[transition-state theory on rev-vdW-DF2//r2SCAN+rVV10] hydroxylated m-ZrO2(-111) with 4.5 bridging OH/nm², MoO2Cl2 adsorbed on a full inhibitor layer of aniline (bound by aniline + OH* → C6H6N* + H2O; 2.3 per nm²), less one molecule per cell,, lateral cell area: 1.33 nm² (remark: not checked against measurements; with estimated vibrations): activation energy of non-dissociative desorption at 400 °C (Arrhenius) = 1.75 eV, log10 of the molecular desorption rate constant in s⁻¹ at 250 °C = 1.8, log10 of the molecular desorption rate constant in s⁻¹ at 400 °C = 5.6, log10 of the molecular desorption rate constant in s⁻¹ at 550 °C = 8.0
[r2SCAN+rVV10] OsCp2 adsorbed on α-cristobalite SiO2(101) with 4.9 single silanols per nm², coverage 0.61 × 10¹⁴ cm⁻², molecular state: adsorption-induced deformation energy of the surface = 0.16 eV, deformation energy of the adsorbate = 0.04 eV, adsorbate-slab interaction energy, excluding deformation energies = -1.05 eV, ΔE_c,nl on adsorption (nonlocal dispersion term) = -0.43 eV